Simulation summary

## Ti3F6Br2Cl4 (C2/m)
PET-MAD-S 1.6+D3(BJ) (machine-learned potential) results
remark: doubtful: the cell and its end members may not have kept one structure
energy of mixing from TiF2Cl2 and TiF2Br2 in the Cmmm structure: -1.659 meV/atom